Calculated properties

Compound; Space group; Method; Remark; ΔE_mix vs. Fm-3m CaF2 and Fm-3m HgF2 [meV atom⁻¹]
Ca3HgF8; Pm-3m, #221; DFT (LDA); doubtful: it includes the strain energy of another functional's geometry; 3.736
CaHgF4; P4/mmm, #123; TPSS; doubtful: it includes the strain energy of another functional's geometry; -0.333
CaHg3F8; Pm-3m, #221; B3PW91; doubtful: it includes the strain energy of another functional's geometry; -0.826